Simulation summary

When the (0001) face of hexagonal close-packed silver (4.7 Å film) is calculated with DFT-PBEsol, the mean distance to the nearest neighbour is 2.841 Å, the distance between the film's outermost nuclei is 2.317 Å and the shortest distance between two atoms is 2.841 Å.